Calculated properties

Q: What does rev-vdW-DF2 give for the reaction Mo(CH3NCH2)* → Mo* + CH3NCH2* on Mo(110) (remark: this method puts whole depositions too far uphill)?
A: The reaction energy (each species adsorbed separately) is -0.16 eV.

Q: What does LAK on r²SCAN geometries give for an O atom (bonded to 3 In and 1 Zn; 3.64 Å from the defect) at an O vacancy holding one H (charge -1; as H on metal; the missing O was bonded to 2 Ga and 1 Zn; nearest metals Zn at 1.5 Å, Ga at 1.7 Å, Ga at 2.1 Å, In at 3.3 Å and In at 3.8 Å) in low-density amorphous InGaZnO4 (5.24 g/cm³) (remark: such values missed their lab check; a learned potential made the glass; metals trap two of the electrons, and in HSE06 such forms are almost never as stable as charge +1)?
A: The quadrupole coupling C_Q of ¹⁷O is 3.41 MHz.

Q: What does HSE06-D3(BJ)//r²SCAN+rVV10 give for (1-ethyl-1,4-cyclohexadiene)(ethylbenzene)ruthenium adsorbed on methyl-terminated amorphous SiO2 with residual OH (2.8 Si-CH3 and 1.4 OH per nm²), a model of SiOCH (surface cell area 1.45 nm²) (remark: not checked against measurements; one patch of a glass that a learned potential made; the slab may have a lower form)?
A: The molecular adsorption energy (negative if bound) is -1.01 eV.

Task: estimate the r²SCAN-D4//ωB97X-D3(BJ) result for the gas-phase reaction Ru(chd)(CO)2 + SiH3OH → RuH(OSiH3)(chd)(CO)2 (second reactant: a molecular model of a lone silanol, in its smallest model; surface modeled: silica; chd: 1,3-cyclohexadiene) (remark: not checked against measurements; the path may end in a higher isomer of the product).
Answer: reaction enthalpy at 298 K -19.2 kJ/mol